Calculated properties

1. beta-silicon nitride, Si(N)-V(N) associate, q = +2, sites: N (3 Si at 1.73–1.74 Å) and N (3 Si at 1.73 Å): DFT-r2SCAN (remark: such values missed their lab check) initial-state N 1s binding-energy shift from the perfect crystal (one atom 3.6 Å from the defect's centre) 1.27 eV, initial-state N 1s binding-energy shift from the perfect crystal (one atom 3.8 Å from the defect's centre) 1.18 eV, initial-state N 1s binding-energy shift from the perfect crystal (one atom 4.1 Å from the defect's centre) 1.08 eV, initial-state N 1s binding-energy shift from the perfect crystal (one atom 5.6 Å from the defect's centre) 2.33 eV
2. sinoite (disilicon dinitride oxide), B(Si)-V(O) associate, in the q = +1 charge state: DFT-r2SCAN (remark: such values missed their lab check) initial-state N 1s binding-energy shift from the perfect crystal (one atom 1.8 Å from the defect's centre) 0.76 eV, initial-state N 1s binding-energy shift from the perfect crystal (mean over 2 atoms 1.9 Å from the defect's centre) 0.61 eV, initial-state O 1s binding-energy shift from the perfect crystal (one atom 3.3 Å from the defect's centre) 0.64 eV, initial-state N 1s binding-energy shift from the perfect crystal (one atom 3.4 Å from the defect's centre) 0.31 eV, initial-state N 1s binding-energy shift from the perfect crystal (mean over 2 atoms 3.6 Å from the defect's centre) 1.50 eV, initial-state N 1s binding-energy shift from the perfect crystal (one atom 3.8 Å from the defect's centre) 1.68 eV
3. wurtzite gallium nitride (P63mc), N(i)-N(i) associate, in the q = 0 charge state: DFT-r2SCAN (remark: such values missed their lab check) initial-state N 1s binding-energy shift from the perfect crystal (one atom 0.6 Å from the defect's centre, the lower in value of 2 sorts there) 0.49 eV, initial-state N 1s binding-energy shift from the perfect crystal (one atom 0.6 Å from the defect's centre, the higher in value of 2 sorts there) 3.21 eV, initial-state N 1s binding-energy shift from the perfect crystal (one atom 1.7 Å from the defect's centre) 0.23 eV, initial-state N 1s binding-energy shift from the perfect crystal (one atom 2.5 Å from the defect's centre) -0.51 eV, initial-state N 1s binding-energy shift from the perfect crystal (one atom 2.6 Å from the defect's centre, the lower in value of 2 sorts there) -0.36 eV, initial-state N 1s binding-energy shift from the perfect crystal (one atom 2.6 Å from the defect's centre, the higher in value of 2 sorts there) 0.13 eV
4. hexagonal boron nitride, H(i), experimental lattice constants, q = -1: DFT-r2SCAN (remark: such values missed their lab check) initial-state N 1s binding-energy shift from the perfect crystal (mean over 3 atoms 2.2 Å from the defect's centre, the lower in value of 2 sorts there) -1.87 eV, initial-state N 1s binding-energy shift from the perfect crystal (one atom 2.2 Å from the defect's centre, the higher in value of 2 sorts there) -0.85 eV, initial-state N 1s binding-energy shift from the perfect crystal (one atom 3.2 Å from the defect's centre) -0.60 eV
5. wurtzite AlN (P63mc), P on Al's site, charge +2: DFT-r2SCAN (remark: such values missed their lab check) initial-state N 1s binding-energy shift from the perfect crystal (one atom 1.7 Å from the defect's centre, the lower in value of 2 sorts there) 2.49 eV, initial-state N 1s binding-energy shift from the perfect crystal (mean over 3 atoms 1.7 Å from the defect's centre, the higher in value of 2 sorts there) 2.56 eV, initial-state N 1s binding-energy shift from the perfect crystal (one atom 3.1 Å from the defect's centre) 0.86 eV